{"formula": "KMgHBr2", "sg": "P4/mmm, No. 123", "xc": "r2SCAN shifted to the HSE06 gap", "real part of the refractive index at 589 nm with the electric field perpendicular to c": 1.84, "c-axis refractive index at 589 nm": 1.79}
{"formula": "Ti3VNi12", "sg": "P4/mmm", "xc": "r2SCAN", "n(Ti 3d) per atom summed over filled states": 3.0, "occupied Ti 3d band centre relative to EF [eV]": -3.28, "n(V 3d) per atom summed over filled states": 3.9, "occupied V 3d band centre relative to EF [eV]": -2.69, "n(Ni 3d) per atom summed over filled states": 8.8, "occupied Ni 3d band centre relative to EF [eV]": -2.60}
{"formula": "Y3BiSb2", "sg": "Immm, No. 71", "xc": "r2SCAN+rVV10", "imaginary part of the dielectric constant due to interband transitions at 0.5 eV": 3.2, "imaginary part of the dielectric constant due to interband transitions at 0.75 eV": 0.74, "imaginary part of the dielectric constant due to interband transitions at 1 eV": 8.1, "imaginary part of the dielectric constant due to interband transitions at 1.25 eV": 15, "imaginary part of the dielectric constant due to interband transitions at 1.5 eV": 14, "imaginary part of the dielectric constant due to interband transitions at 2 eV": 12}
{"formula": "Rb2Mg3GeP4", "sg": "C222, No. 21", "xc": "r2SCAN+rVV10", "heat of formation [eV per atom]": -0.7}